Task: estimate the r²SCAN result for GaS₂ (P1̄, triclinic).
Answer: high-frequency dielectric constant 5.29

Q: What does r²SCAN give for the (0 1 0) facet of NbTa (Cmmm, orthorhombic)?
A: The workfunction is 4.70 eV.

Q: What does r²SCAN give for VNb₈ (I4/mmm, tetragonal)?
A: The negative of the ratio of the real to the imaginary part of the permittivity at 633 nm is 0.23, the reflectance (633 nm) is 59 %, the reflectance difference between polarizations at 633 nm is 1 points and the color coordinate difference a* − b* is 0.0.

Q: What does r²SCAN give for HfCr2 (P63/mmc)?
A: The total magnetic moment per atom is 0.00 μB/atom.

Q: What does HSE06 with spin-orbit coupling give for Si₂Se (Pmmn, orthorhombic)?
A: The bandgap calculated using HSE06 with SOC is 0.20 eV, the E_inv (HSE06, negative for inverted bands) is 0.20 eV and the topological gap (HSE06) is 0.00 eV.

Task: estimate the r2SCAN+rVV10 result for ScNdSi (I4/mmm, tetragonal).
Answer: ΔH_f -0.72 eV per atom

Task: estimate the Boltzmann equation in PET-MAD, on a structure that the potential relaxed and DFT didn't result for wurtz-kesterite ZnAg₂SiS₄ (temperature: 300).
Answer: MLIP-BTE fraction of phonon thermal conductivity arising from intermode tunneling at 300 K 39.01 %, 4ph share of the total scattering rate of heat-carrying phonons at 300 K (phonon BTE with an ML potential) 26.1 %, phonon MFP at 50% of cumulative κ_L at 300 K from the Boltzmann transport equation with an MLIP 3.2 nm, MLIP lattice thermal conductivity in the a direction at 300 K from the phonon BTE 0.45 W/m·K, lattice thermal conductivity κ_b at 300 K from BTE calculations with an ML potential 0.34 W/m·K and c-axis lattice thermal conductivity at 300 K from the Boltzmann transport equation with a machine-learned potential 0.44 W/m·K

Task: estimate the r²SCAN result for Ta₃BN₂ (Immm, orthorhombic).
Answer: V/N 11.1 Å^3/atom